Task: estimate the r2SCAN on HSE06 geometries result for a vacant Ga site paired with a vacant As site (VGa–VAs) in gallium(III) arsenide (charge +1, spin 1/2, about Cs symmetry, nucleus: As with 4 Ga at 2.45 to 2.47 Å, 4.06 Å from the atom with the most spin) (remark: sensitive to the k-mesh; the isotropic part lacks core polarization; in a test radical the isotropic part was over 25% off the all-electron value).
Answer: ⁷⁵As isotropic hyperfine coupling constant a_iso 19.6 MHz and axial component T of the As-75 hyperfine tensor (A∥ = a_iso + 2T) 17.0 MHz